1. HfSnO4 [Pmmm, #47], Bi-for-Hf substitution (site 2 of 2), 1 in 4: r²SCAN lattice parameter a 3.243 Å, unit cell dimension b 6.852 Å, lattice parameter c 6.851 Å, mean distance between the dopant and its 6 nearest neighbours 2.184 Å, relative change in mean atomic volume 2.736 %
2. MgHfBi, (100) film, about 11 Å thick ({110} on the underlying tetragonal axes), with Hg for the outermost Mg: HISS electron work function 4.24 eV
3. ordered Mg0.25Cd0.75S [P-4m2, #115], Se-for-S substitution (next to 2 Cd and 2 Mg), 1 in 16: PBEsol calculated width of the largest electronic gap close to EF 1.401 eV, calculated electronic gap between occupied and empty levels 1.401 eV
4. CrRu3Pt2 [Pm, #6]: r²SCAN cell volume per atom 13.7 Å³/atom